Calculated properties

crystal; space group; method; volume [Å³/atom]
monoclinic Cd₇In₂Te₁₀; C2; r2SCAN+rVV10; 34.9